Calculated properties

Formula & Symmetry & Functional & Result \\
\hline
monoclinic LaO6RuSr2 & P2_1/c & r2SCAN meta-GGA & magnetic moment 0.00 μB per atom \\
Ti6Fe5Ru & Immm & r2SCAN meta-GGA & elastic constant (C44) 92.4 GPa; elastic constant (C55) 161 GPa; elastic constant (C66) 92.0 GPa \\